DFT results

orthorhombic Cu2Sr3O5 (Immm, No. 71) was studied in r²SCAN+U, where its crystallographic density Dx equals 5.58 g/cm³ and its decomposition energy ΔEd (compound minus competing phases) equals 4 meV/atom.
trigonal CaSr4Ba (P-3m1, No. 164) was studied in r2SCAN, where its crystallographic density Dx equals 2.67 g/cm³, its decomposition energy ΔEd (compound minus competing phases) equals 33 meV/atom, its atomization energy per atom equals 1.86 eV per atom and its electronic density of states at the Fermi level N(EF) equals 1.20 per eV per atom.
Within PBEsol, hexagonal Ru3CrB8 (P-6m2, No. 187) is found to have a crystallographic density Dx of 7.16 g/cm³, a decomposition energy ΔEd (compound minus competing phases) of 31 meV/atom and an electronic density of states at the Fermi level N(EF) of 0.26 per eV per atom.
orthorhombic OsTh3 (Cmcm, No. 63) was studied in r2SCAN, where its crystallographic density Dx equals 13.04 g/cm³, its decomposition energy ΔEd (compound minus competing phases) equals 43 meV/atom, its atomization energy per atom equals 6.70 eV per atom and its electronic density of states at the Fermi level N(EF) equals 1.08 per eV per atom.
rhombohedral Cd4MgCeBa3LiAs7 (R3m, No. 160) was studied in r2SCAN, where its crystallographic density Dx equals 5.59 g/cm³ and its atomization energy per atom equals 3.19 eV per atom.
rhombohedral ZrScN2 (R-3m, No. 166) was studied in r2SCAN, where its crystallographic density Dx equals 5.82 g/cm³, its decomposition energy ΔEd (compound minus competing phases) equals 11 meV/atom, its atomization energy per atom equals 6.92 eV per atom and its electronic density of states at the Fermi level N(EF) equals 0.24 per eV per atom.
tetragonal MoHf4N2 (I4/mmm, No. 139) was studied in r2SCAN, where its crystallographic density Dx equals 13.19 g/cm³, its decomposition energy ΔEd (compound minus competing phases) equals 59 meV/atom, its atomization energy per atom equals 7.00 eV per atom and its electronic density of states at the Fermi level N(EF) equals 0.53 per eV per atom.
Within r²SCAN+rVV10, rhombohedral Ta3N2 (R-3m, No. 166) is found to have a crystallographic density Dx of 15.54 g/cm³, an atomization energy per atom of 7.90 eV per atom and an electronic density of states at the Fermi level N(EF) of 0.411 per eV per atom.
PtO2 (Cmce) was studied in rev-vdW-DF2, where its crystallographic density Dx equals 10.21 g/cm³ and its decomposition energy ΔEd (compound minus competing phases) equals 57 meV/atom. In the lab, PtO2 (phase not stated) shows a density of 10200 kg/m³ (298 K).
Within r2SCAN, EuTa2WS6 (P-6) is found to have a crystallographic density Dx of 7.06 g/cm³, a decomposition energy ΔEd (compound minus competing phases) of -7 meV/atom and an atomization energy per atom of 5.79 eV per atom.
CaCo5O10 (C2/c) was studied in r²SCAN+U, where its crystallographic density Dx equals 4.40 g/cm³ and its decomposition energy ΔEd (compound minus competing phases) equals 82 meV/atom.
Within r2SCAN, NaZnSb (Pbca) is found to have a crystallographic density Dx of 5.06 g/cm³, a decomposition energy ΔEd (compound minus competing phases) of 11 meV/atom and an atomization energy per atom of 2.11 eV per atom.
Within r2SCAN, rhombohedral Sr2Al2TiGeO12B2 (R-3, No. 148) is found to have a crystallographic density Dx of 4.00 g/cm³, a decomposition energy ΔEd (compound minus competing phases) of 34 meV/atom and an atomization energy per atom of 6.26 eV per atom.
orthorhombic CoTe3 (Pnnm, No. 58) was studied in r²SCAN+rVV10, where its crystallographic density Dx equals 7.62 g/cm³, its decomposition energy ΔEd (compound minus competing phases) equals 27 meV/atom, its atomization energy per atom equals 3.24 eV per atom and its electronic density of states at the Fermi level N(EF) equals 0.18 per eV per atom.
Sc7Ti2TaN10 (C2/m) was studied in r2SCAN, where its crystallographic density Dx equals 5.63 g/cm³, its decomposition energy ΔEd (compound minus competing phases) equals 18 meV/atom, its atomization energy per atom equals 6.72 eV per atom and its electronic density of states at the Fermi level N(EF) equals 0.23 per eV per atom.
Ho4Sb3 (I4/mmm) was studied in PBEsol, where its crystallographic density Dx equals 8.90 g/cm³ and its electronic density of states at the Fermi level N(EF) equals 0.57 per eV per atom.
Within r²SCAN+U, RaUO4 (Pbcm) is found to have a crystallographic density Dx of 8.62 g/cm³ and a decomposition energy ΔEd (compound minus competing phases) of -68 meV/atom.
Within r2SCAN, rhombohedral V2AlN3 (R-3m, No. 166) is found to have a crystallographic density Dx of 5.67 g/cm³, a decomposition energy ΔEd (compound minus competing phases) of 123 meV/atom, an atomization energy per atom of 5.87 eV per atom and an electronic density of states at the Fermi level N(EF) of 0.04 per eV per atom.
Within r2SCAN, tetragonal PtRh2Ni2 (I4/mmm, No. 139) is found to have a crystallographic density Dx of 13.29 g/cm³, an atomization energy per atom of 5.20 eV per atom and an electronic density of states at the Fermi level N(EF) of 0.999 per eV per atom.
orthorhombic HfInCuSe3 (Cmcm, No. 63) was studied in r²SCAN+rVV10, where its crystallographic density Dx equals 7.26 g/cm³, its decomposition energy ΔEd (compound minus competing phases) equals 63 meV/atom and its atomization energy per atom equals 4.52 eV per atom.
orthorhombic CuBS2 (Pmc21, No. 26) was studied in r2SCAN, where its crystallographic density Dx equals 4.06 g/cm³ and its decomposition energy ΔEd (compound minus competing phases) equals 44 meV/atom.
Within r²SCAN+rVV10, trigonal GaLiGe2Si5As2 (P3m1, No. 156) is found to have a crystallographic density Dx of 3.63 g/cm³, a decomposition energy ΔEd (compound minus competing phases) of 112 meV/atom and an atomization energy per atom of 4.00 eV per atom.
Within r2SCAN, Mg2CdAs2 (I41/acd) is found to have a crystallographic density Dx of 4.26 g/cm³, a decomposition energy ΔEd (compound minus competing phases) of 6 meV/atom and an atomization energy per atom of 2.63 eV per atom.
Within r²SCAN+rVV10, hexagonal BeHf2GeTe (P-6m2, No. 187) is found to have a crystallographic density Dx of 10.40 g/cm³, a decomposition energy ΔEd (compound minus competing phases) of 24 meV/atom, an atomization energy per atom of 5.47 eV per atom and an electronic density of states at the Fermi level N(EF) of 0.17 per eV per atom.
triclinic SnCa4SrSi2O8I4 (P1, No. 1) was studied in r2SCAN, where its crystallographic density Dx equals 4.01 g/cm³, its decomposition energy ΔEd (compound minus competing phases) equals 26 meV/atom and its atomization energy per atom equals 5.20 eV per atom.
CaHf4TiCo4PtSb6 (P3m1) was studied in r2SCAN, where its crystallographic density Dx equals 9.56 g/cm³ and its atomization energy per atom equals 5.02 eV per atom.
trigonal BiSn5Rh6 (P3, No. 143) was studied in r2SCAN, where its crystallographic density Dx equals 11.17 g/cm³, its decomposition energy ΔEd (compound minus competing phases) equals 89 meV/atom, its atomization energy per atom equals 4.62 eV per atom and its electronic density of states at the Fermi level N(EF) equals 0.32 per eV per atom.
Within r2SCAN, monoclinic Al14Zn3Ta2Si (C2/m, No. 12) is found to have a crystallographic density Dx of 5.10 g/cm³, an atomization energy per atom of 3.79 eV per atom and an electronic density of states at the Fermi level N(EF) of 0.363 per eV per atom.
orthorhombic HfO2 (Pmn21, No. 31) was studied in r2SCAN, where its crystallographic density Dx equals 10.45 g/cm³ and its atomization energy per atom equals 7.78 eV per atom. In the lab, HfO2 (monoclinic, P21/c) shows a cohesive energy of 7.6959 eV per atom (0 K). In the lab, HfO2 (tetragonal, P42/nmc) shows a density of 10.01 g/cm³ (theoretical density).
orthorhombic SnPt3Fe2 (Cmmm, No. 65) was studied in r2SCAN, where its crystallographic density Dx equals 14.90 g/cm³, its decomposition energy ΔEd (compound minus competing phases) equals 102 meV/atom, its atomization energy per atom equals 5.27 eV per atom and its electronic density of states at the Fermi level N(EF) equals 0.38 per eV per atom.
orthorhombic Pt3S4 (Cmmm, No. 65) was studied in r²SCAN+rVV10, where its crystallographic density Dx equals 8.88 g/cm³, its atomization energy per atom equals 4.70 eV per atom and its electronic density of states at the Fermi level N(EF) equals 0.509 per eV per atom.
Within r2SCAN, cubic Ti8CN7 (Fm-3m, No. 225) is found to have a crystallographic density Dx of 5.36 g/cm³, a decomposition energy ΔEd (compound minus competing phases) of 2 meV/atom, an atomization energy per atom of 6.75 eV per atom and an electronic density of states at the Fermi level N(EF) of 0.38 per eV per atom.